DFT results

NaCuNiF6 in P-31c by r²SCAN+U -> electron DOS effective mass 39 m0, electron effective density of states (Nc) at 300 K 6e+21 per cm³, CB1–CB2 separation within the CBM spin channel 0.00 eV, m_h* (DOS) 39 m0, N_V (300 K) 6.1e+21 per cm³, splitting between the top valence band and the next same-spin band 0.00 eV
Sb6O5F8 in P1 by r²SCAN+rVV10 -> electron DOS effective mass 2.9 m0, electron effective density of states (Nc) at 300 K 1.2e+20 per cm³, energy separation between the two lowest conduction bands 0.28 eV, m_h 1.6 m0, m_h* (DOS) 4.7 m0, N_V (300 K) 2.6e+20 per cm³